Computed values

crystal	space group	system	functional	result
orthorhombic Ta$_{3}$WMo$_{2}$	Cmmm, orthorhombic	(100)-oriented surface, 6.9 Å thick	r2SCAN	mean distance to the nearest neighbour 2.740 Å; distance between the film's outermost nuclei 4.701 Å; shortest distance between two atoms 2.700 Å
CoNbGe2	P4/nmm	(100) surface, 5.5 Å film	r2SCAN	mean distance to the nearest neighbour 2.472 Å; distance between the film's outermost nuclei 3.951 Å; shortest distance between two atoms 2.294 Å
W$_{2}$IrRh	-	(110)-oriented slab, thickness ≈ 8 Å, Co substituted for the outermost Rh	PBEsol	mean distance to the nearest neighbour 2.585 Å; height between the outermost atoms 5.644 Å; distance from a replaced site to the nearest atom of the rest of the film 2.523 Å
ZrBi	P213	(001) surface, 5.8 Å film	r2SCAN	mean distance to the nearest neighbour 3.036 Å; distance between the film's outermost nuclei 4.045 Å; shortest distance between two atoms 3.036 Å